First-principles data

At the binary-encounter-Bethe (BEB) theory on G0W0 levels//ωB97X-D3(BJ) level, gaseous Se(SiMe3) (name: (trimethylsilyl)selenium) (remark: not checked against measurements) shows an E(σ_max) for electron-impact ionization of 64 eV.
According to rev-vdW-DF2, CH3OH* to CH3* + OH* conversion on an acac-precovered Rh(211) surface (1.7 acac per nm²) (1.78 nm² cell, acac: acetylacetonate) (remark: not checked against measurements) has a reaction energy with each species adsorbed separately of -0.63 eV.
According to HSE06 ΔSCF on r2SCAN geometries, an In atom (neighbours O at 2.14, 2.15, 2.19, 2.20, 2.25 and 2.32 Å; nearest metal In at 3.27 Å; 2.37 Å from the defect) at interstitial H (charge +1; as a hydroxyl; nearest metals Zn at 2.3 Å, In at 2.4 Å, In at 2.4 Å, In at 2.6 Å and In at 3.7 Å) in amorphous In-Zn oxide (In:Zn = 5:1) (remark: not checked against measurements; a learned potential made the glass; without the cell's charged background, about 0.2 eV higher per unit of positive charge) has a ΔE_B(In 3d) with respect to the pristine-film In average of 0.11 eV.
According to RPBE//r2SCAN+rVV10, the etch step (*O)SiF3 + HCl(g) → *OH + SiClF3(g) (HCl breaking the last Si-O back bond; once the site has reacted with 2 HF) on amorphous SiO2 with 1.4 free OH per nm² (at the Si that starts bonded to F at 1.56, F at 1.57, F at 1.58 and O at 1.59 Å, whose 1.59 Å bond breaks, 1.45 nm² cell) (remark: not checked against measurements; one patch of a glass that a learned potential made; one site of one small amorphous model; the surface is metastable, as it has a lower form) has a ΔE_ads prior to reaction (< 0 when bound) of 0.05 eV, a ΣE(isolated products) − ΣE(isolated reactants) of 0.23 eV, a ΔE_rxn (separated reactants → separated products, best site found) of 0.01 eV, a reaction energy from separated reactants to adsorbed products of 0.42 eV and an E_des of the gaseous product of -0.19 eV.